According to r2SCAN meta-GGA, In2Ag2Ca2Ba (R-3m, no. 166) has a hyperbolic window width of 0.00 eV and an absorptive part ε2 of the interband dielectric function averaged from 800 to 2500 nm of 21.
According to r2SCAN meta-GGA, Sn2Ga3PdCa3 (P-62m, no. 189) has a hyperbolic window width of 0.00 eV and an absorptive part ε2 of the interband dielectric function averaged from 800 to 2500 nm of 29.
At the r2SCAN meta-GGA level, PdMg2CaBa (P4/mmm, no. 123) shows a hyperbolic window width of 0.00 eV and an absorptive part ε2 of the interband dielectric function averaged from 800 to 2500 nm of 19.
At the r2SCAN meta-GGA level, In2Pt3Si (Cmcm, no. 63) shows a hyperbolic window width of 0.16 eV and an absorptive part ε2 of the interband dielectric function averaged from 800 to 2500 nm of 30.
According to r2SCAN meta-GGA, Zn9Ag2La (R-3m, no. 166) has a hyperbolic window width of 0.00 eV and an absorptive part ε2 of the interband dielectric function averaged from 800 to 2500 nm of 47.
According to r2SCAN meta-GGA, Sc3Rh5 (Cmmm) has a hyperbolic window width of 0.00 eV and an absorptive part ε2 of the interband dielectric function averaged from 800 to 2500 nm of 44.
According to r2SCAN meta-GGA, ScMgIr (P-62m) has a hyperbolic window width of 0.00 eV and an absorptive part ε2 of the interband dielectric function averaged from 800 to 2500 nm of 42.
At the r2SCAN meta-GGA level, CoNb5 (Cmmm, no. 65) shows a hyperbolic window width of 0.00 eV and an absorptive part ε2 of the interband dielectric function averaged from 800 to 2500 nm of 55.
At the r²SCAN+rVV10 level, Bi2Cu (C2/m, no. 12) shows a hyperbolic window width of 0.00 eV and an absorptive part ε2 of the interband dielectric function averaged from 800 to 2500 nm of 57.
At the r2SCAN meta-GGA level, Ga7PdLa2 (P4mm, no. 99) shows a hyperbolic window width of 0.00 eV and an absorptive part ε2 of the interband dielectric function averaged from 800 to 2500 nm of 55.
According to r2SCAN meta-GGA, La2Mg6Ga3 (P-62m) has a hyperbolic window width of 0.00 eV and an absorptive part ε2 of the interband dielectric function averaged from 800 to 2500 nm of 36.
At the r2SCAN meta-GGA level, Ni7Y3B2 (P6_3/mmc, no. 194) shows a hyperbolic window width of 0.00 eV and an absorptive part ε2 of the interband dielectric function averaged from 800 to 2500 nm of 45.
At the r2SCAN meta-GGA level, Ag2Cu9Ca (R-3m, no. 166) shows a hyperbolic window width of 0.00 eV and an absorptive part ε2 of the interband dielectric function averaged from 800 to 2500 nm of 44.
At the r2SCAN meta-GGA level, Al4Rh2La3 (C2/m, no. 12) shows a hyperbolic window width of 0.00 eV and an absorptive part ε2 of the interband dielectric function averaged from 800 to 2500 nm of 40.
According to r2SCAN meta-GGA, Zn2Pd4Sr3 (C2/m, no. 12) has a hyperbolic window width of 0.00 eV and an absorptive part ε2 of the interband dielectric function averaged from 800 to 2500 nm of 21.
At the r2SCAN meta-GGA level, SrCaNi2 (Amm2) shows a hyperbolic window width of 0.00 eV and an absorptive part ε2 of the interband dielectric function averaged from 800 to 2500 nm of 20.